crystal	symmetry	case	theory	result
4H-Ag	P6_3/mmc, no. 194	Lu_Ag (site 2 of 2), 1/36 substitution	DFT-r2SCAN	a-axis length 2.917 Å; c lattice constant 9.517 Å; mean dopant–neighbour distance over the 12 closest atoms 2.953 Å; volume change per atom 1.231 %
cubic BAs	F-43m	Cl substituting for As, 1 in 27	DFT-r2SCAN	a-axis length 4.802 Å; mean dopant–neighbour distance over the 4 closest atoms 2.348 Å; volume change per atom 0.970 %